Simulation summary

formula & space group & case & method & remark & substitution energy E$_{sub}$ [eV] \\
\hline
NiAs-type barium oxide & P6$_3$/mmc & Ti$_{\mathrm{Ba}}$, substitution level 1/18 & r2SCAN meta-GGA & - & 1.80 \\
Cu2GeTe3 & Cm & Ir substituting for Ge, 1 in 5 & r²SCAN+SOC & doubtful: it includes the strain energy of another functional's geometry & 0.73 \\
Rh$_3$Sn$_4$ & R-3m & Cu$_{\mathrm{Rh}}$ (next to 2 Rh and 6 Sn), substitution level 1/12 & r2SCAN meta-GGA & - & 0.64 \\
Ba$_2$BiNbO$_6$ & C2/c & Mg$_{\mathrm{Bi}}$, substitution level 1/4 & r2SCAN meta-GGA & - & -2.98 \\
K$_2$Zn$_3$O$_4$ & C2/c & N$_{\mathrm{O}}$ (site 1 of 2), substitution level 1/16 & GGA-PBEsol & - & 4.49 \\
La$_7$Rh$_3$ & P6$_3$mc & Ni$_{\mathrm{Rh}}$, substitution level 1/12 & PET-OMat-S (machine-learned potential) & - & 1.01 \\
Ca$_2$Mg$_3$Y & P4/mmm & In$_{\mathrm{Mg}}$ (14-fold site), substitution level 1/12 & r2SCAN meta-GGA & - & -1.23 \\
Ag$_2$PO$_4$ & Fddd & S$_{\mathrm{P}}$, substitution level 1/6 & DFT-LDA & doubtful: it includes the strain energy of another functional's geometry & 2.33 \\
CsCdZn$_3$As$_3$ & Pmm2 & Ga$_{\mathrm{Zn}}$ (site 2 of 3), substitution level 1/12 & DFT-LDA & doubtful: it includes the strain energy of another functional's geometry & 0.17 \\
La$_8$As$_3$Se$_5$ & R-3m & I$_{\mathrm{Se}}$ (site 1 of 3), substitution level 1/10 & r2SCAN meta-GGA & - & 2.11 \\
Ba$_3$ZnN$_2$O & P4/mmm & As$_{\mathrm{N}}$, substitution level 1/8 & r2SCAN meta-GGA & - & -0.25 \\
Li$_2$NbVSe$_4$ & P-6m2 & Na$_{\mathrm{Li}}$, substitution level 1/8 & optB88-vdW & - & 0.42 \\
LiH$_2$OCl & Pmma & F$_{\mathrm{O}}$, substitution level 1/8 & HSE06 hybrid DFT & doubtful: it includes the strain energy of another functional's geometry & 4.72 \\
Ti$_3$In & Pm-3n & Mg$_{\mathrm{In}}$, substitution level 1/8 & r2SCAN meta-GGA & - & 1.69 \\
CaMg$_2$Cu$_2$ & I4/mmm & Zn$_{\mathrm{Cu}}$, substitution level 1/10 & HSE06 hybrid DFT & doubtful: it includes the strain energy of another functional's geometry & -0.15 \\
ScAgP$_2$O$_7$ & C2 & As$_{\mathrm{P}}$, substitution level 1/6 & GGA-PBEsol & - & 3.83 \\
Ge$_3$Bi$_2$Te$_6$ & Cm & Sb$_{\mathrm{Te}}$ (site 4 of 6), substitution level 1/18 & HSE06 hybrid DFT & doubtful: it includes the strain energy of another functional's geometry & 0.49 \\
RbSr$_2$BiO$_5$ & Immm & S$_{\mathrm{O}}$ (6-fold site), substitution level 1/20 & GGA-PBEsol & - & 3.65 \\
calcium titanate-type magnesium aluminate & - & P$_{\mathrm{O}}$ (next to 2 Al and 2 Mg), substitution level 1/40 & MACE-MPA-0 (machine-learned potential) & - & 9.69 \\
MgZrGa6 & P4/mmm & Cd substituting for Ga (site 2 of 2), 1 in 24 & r2SCAN meta-GGA & - & 0.38 \\
In$_3$PAs$_2$ & Pm & S$_{\mathrm{P}}$ (site 1 of 2), substitution level 1/4 & r2SCAN meta-GGA & doubtful & 0.00 \\
Cu$_4$InSb & F-43m & Pb$_{\mathrm{Sb}}$, substitution level 1/4 & SG4 & - & 0.21 \\
Sr2Zn2As3 & C2/m & Cd substituting for Zn (site 1 of 2), 1 in 12 & AM05 & doubtful: it includes the strain energy of another functional's geometry & 0.17 \\
gamma-TiAl & P4/mmm & Cd substituting for Al, 1 in 16 & MACE-MPA-0 (machine-learned potential) & - & 1.00 \\
HfGe$_5$N$_8$ & R-3m & O$_{\mathrm{N}}$ (next to 4 Ge), substitution level 1/16 & optPBE-vdW & doubtful: it includes the strain energy of another functional's geometry & -1.85 \\
WMo$_2$S$_5$Te & P3m1 & Sb$_{\mathrm{Te}}$, substitution level 1/7 & SevenNet-0 (machine-learned potential) & doubtful: it includes the strain energy of another functional's geometry & 0.03 \\
ordered Mg$_{0.75}$Cd$_{0.25}$O & Pmn2$_1$ & Hg$_{\mathrm{Cd}}$, substitution level 1/4 & r2SCAN meta-GGA & - & 1.88 \\
ordered Cd$_{0.6}$Hg$_{0.4}$Te & Cm & Sb$_{\mathrm{Te}}$ (site 2 of 5), substitution level 1/15 & HSE06 hybrid DFT & doubtful: it includes the strain energy of another functional's geometry & 1.83 \\
ReVMo2S8 & Cm & antimony substituting for sulfur (site 6 of 8), substituted fraction x = 1/16 & rVV10 & - & 0.70 \\
PdTl$_2$F$_6$ & P-3m1 & In$_{\mathrm{Tl}}$, substitution level 1/6 & optB88-vdW & doubtful: it includes the strain energy of another functional's geometry & 0.33 \\
TiAu$_4$ & C2/m & Pb$_{\mathrm{Ti}}$, substitution level 1/6 & HSE06 hybrid DFT & doubtful: it includes the strain energy of another functional's geometry & 1.91 \\
gamma-magnesium orthogermanate & - & Be$_{\mathrm{Mg}}$, substitution level 1/8 & GGA-PBEsol & - & 1.41 \\